DFT results

Bi2 O6 Ru1 Sc1 (No. 123)
functional: DFT (PBEsol)
volume: 12.6 Å^3/atom

Ba2 Ga1 Se4 (No. 14)
functional: DFT (r2SCAN)
volume: 31.1 Å^3/atom

Al5 Rh1 Zr1 (No. 123)
functional: DFT (PBEsol)
volume: 16.7 Å^3/atom

Cu14 Mn1 Sn1 (No. 123)
functional: DFT (PBEsol)
volume: 12.1 Å^3/atom

Mn5B2 (C2/c)
functional: hybrid DFT (HSE06)
remark: doubtful
volume: 12.4 Å^3/atom

Zr6AgAu (Pm-3)
functional: DFT (r2SCAN)
volume: 21.1 Å^3/atom

Cd2 Fe3 Ga1 (No. 123)
functional: DFT (PBEsol)
volume: 14.2 Å^3/atom

Al1 Ir4 Ta3 (No. 123)
functional: MACE-MPA-0 (machine-learned potential)
volume: 15.5 Å^3/atom